crystal	symmetry	system	theory	remark	result
Ba4MgN6Si2	Fddd, No. 70	Si vacancy	hybrid DFT (HSE06)	-	transition level above valence band (+2/+1) 1.77 eV; transition level below conduction band (+2/+1) 0.78 eV; transition level above valence band (+1/0) 1.84 eV; transition level below conduction band (+1/0) 0.71 eV; transition level above valence band (-3/-4) 2.09 eV; transition level below conduction band (-3/-4) 0.47 eV
cubic antiperovskite Ca3GeO	Pm-3m	Ge vacancy	DD-RSH-CAM	further charges may be stable	transition level above valence band (+2/+1) 0.34 eV; transition level below conduction band (+2/+1) 0.00 eV; transition level above valence band (+1/0) 0.34 eV; transition level below conduction band (+1/0) 0.00 eV
BiSe3Y	P21/m, No. 11	interstitial Se	r2SCAN+rVV10 with HSE06 band edges	further charges may be stable	transition level above valence band (+4/+2) 0.25 eV; transition level below conduction band (+4/+2) 1.67 eV; transition level above valence band (+2/0) 0.40 eV; transition level below conduction band (+2/0) 1.52 eV; transition level above valence band (0/-2) 1.40 eV; transition level below conduction band (0/-2) 0.52 eV
Mg3ZnO4	P-43m	Cl on O's site	hybrid DFT (HSE06)	further charges may be stable	transition level above valence band (+1/0) 4.33 eV; transition level below conduction band (+1/0) 0.12 eV
AsRuTa	F-43m, No. 216	S substituting for As	hybrid DFT (HSE06)	-	transition level above valence band (+1/0) 1.33 eV; transition level below conduction band (+1/0) 0.00 eV
LaAgOTe	P4/nmm	Sr on Ag's site	hybrid DFT (HSE06)	further charges may be stable	transition level above valence band (+1/-1) 1.80 eV; transition level below conduction band (+1/-1) 0.60 eV; transition level above valence band (-1/-3) 2.19 eV; transition level below conduction band (-1/-3) 0.21 eV
AlIn3N4	Cm, No. 8	Fe substituting for In, crystallographic site 2a located at 0, 0, 0	hybrid DFT (HSE06)	-	transition level above valence band (+1/0) 0.08 eV; transition level below conduction band (+1/0) 1.33 eV
β-CdP2	P43212	Se on P's site, site 8b at 0.02 0.02 0.63	hybrid DFT (HSE06)	further charges may be stable	transition level above valence band (+1/-1) 1.63 eV; transition level below conduction band (+1/-1) 0.51 eV
C2Cs2Pt	P-3m1, No. 164	B substituting for C	r2SCAN with HSE06 band edges	further charges may be stable	transition level above valence band (0/-1) 1.01 eV; transition level below conduction band (0/-1) 0.92 eV
Ga7N8Sc	Cm, No. 8	Ga on the N site, crystallographic site 2a located at 0.69, 0, 0.0	r2SCAN with HSE06 band edges	further charges may be stable	transition level above valence band (-1/-2) 3.15 eV; transition level below conduction band (-1/-2) 0.23 eV
Li2MgSi	P-43m	B on Si's site	r2SCAN with HSE06 band edges	-	transition level above valence band (0/-1) 0.01 eV; transition level below conduction band (0/-1) 0.49 eV
Mg2C	Fm-3m	interstitial Li	hybrid DFT (HSE06)	-	transition level above valence band (+1/0) 1.38 eV; transition level below conduction band (+1/0) 0.02 eV